Calculated properties

Within DFT (PBE), C2MgNa2O6 [R-3] (remark: doubtful) is found to have a hole effective mass mh* harmonically averaged over directions of 7.016 m0.

Al3AsGa2P4 [R3m] was studied in revTPSS, where its hole effective mass mh* harmonically averaged over directions equals 0.325 m0.

Within DFT-LDA, sinoite (N2OSi2) (+2.4% [100] uniaxial strain) is found to have a hole effective mass mh* harmonically averaged over directions of 1.984 m0, an E_strain of 5.692 meV/atom and a uniaxial stress σ (positive in tension) of 6.657 GPa.

AgAu2La3O6 [C2/m] was studied in revPBE (remark: doubtful), where its hole effective mass mh* harmonically averaged over directions equals 1.671 m0.